Computed values

Rb2Se2O7 (space group C2/c) was studied in r2SCAN, where its crystal density equals 3.66 g cm⁻³, its energy relative to the most stable decomposition products equals -30 meV per atom and its E_coh per atom equals 3.61 eV per atom.
CsLuW2O8 (space group P-3m1) was studied in r2SCAN, where its crystal density equals 5.29 g cm⁻³, its energy relative to the most stable decomposition products equals 13 meV per atom and its E_coh per atom equals 6.37 eV per atom.
Ba4Bi2Cd2O10(O2) (space group P1) was studied in r2SCAN+rVV10, where its crystal density equals 7.23 g cm⁻³, its energy relative to the most stable decomposition products equals 69 meV per atom and its E_coh per atom equals 4.45 eV per atom.
Within r2SCAN+rVV10, ScSbTe3 (space group Pnma) is found to have a crystal density of 5.62 g cm⁻³, an energy relative to the most stable decomposition products of 21 meV per atom and an E_coh per atom of 3.67 eV per atom.
When ZrO2 (P21/c) is measured, the density is 5.65 g/cm³ (monoclinic) and the cohesive energy is 7.562 eV per atom (monoclinic, 0 K). m-ZrO2 was studied in r2SCAN, where its crystal density equals 5.78 g cm⁻³ and its E_coh per atom equals 7.53 eV per atom.
Li2Ag4As2TeS7 (space group Pm) was studied in r2SCAN, where its crystal density equals 4.29 g cm⁻³ and its E_coh per atom equals 3.08 eV per atom.
KGeNbO5 (space group P-1) was studied in r2SCAN+rVV10, where its crystal density equals 4.49 g cm⁻³ and its E_coh per atom equals 5.70 eV per atom.
La7Mg2N8 (space group R-3m) was studied in r2SCAN, where its crystal density equals 6.26 g cm⁻³, its energy relative to the most stable decomposition products equals 181 meV per atom, its E_coh per atom equals 5.29 eV per atom and its N(EF) equals 0.14 per eV per atom.
Zr2Nb4Pb (space group I4/mmm) was studied in r2SCAN, where its crystal density equals 8.96 g cm⁻³, its energy relative to the most stable decomposition products equals 94 meV per atom, its E_coh per atom equals 5.73 eV per atom and its N(EF) equals 0.95 per eV per atom.
Be2VN3 (space group Cc) was studied in r2SCAN, where its crystal density equals 3.52 g cm⁻³ and its E_coh per atom equals 5.50 eV per atom.
NiAs-type PtBi was studied in r2SCAN, where its crystal density equals 14.58 g cm⁻³, its energy relative to the most stable decomposition products equals -54 meV per atom, its E_coh per atom equals 4.26 eV per atom and its N(EF) equals 0.44 per eV per atom.
Within r2SCAN+rVV10, AgCuHgZnI6 (space group C2) is found to have a crystal density of 5.70 g cm⁻³, an energy relative to the most stable decomposition products of 7 meV per atom and an E_coh per atom of 2.23 eV per atom.